Computed values

When Ag3ScF2Cl4 (I4/mmm) is calculated with rSCAN, the m_e* is 0.58 m_e.
We ran PET-OMat-S (machine-learned potential) on the manganese aluminum niobium sulfide Mn2AlNbS6 (R3) and found that its E_form is -0.8 eV per atom.
When CoNiCuAl3 intermetallic (Amm2) (shear strain of +3% between the [100] and [001] directions) is calculated with DFT (r2SCAN), the average nearest-neighbor distance is 2.438 Å, the shortest Ni–neighbor distance in the first coordination shell is 2.426 Å and the maximum first-shell bond length around nickel is 2.546 Å.
When Mn3Rh3Sn2 intermetallic (P4mm) is calculated with LAK (remark: doubtful), the volume is 17 Å³/atom.
We ran PBE+D3(BJ) on PtReS3Se (P3m1) and found that its volume is 18 Å³/atom.
We ran DFT (r2SCAN) on the zirconium vanadium carbide Zr3VC4 (Pm-3m) (biaxial ε_∥ = +1%, (110) plane) and found that its volume is 12 Å³/atom.
We ran DFT (PBEsol) on LiBiO3 (R-3c) and found that its volume is 12 Å³/atom.
When InBNAs (P3m1) is calculated with rev-vdW-DF2, the volume is 16 Å³/atom.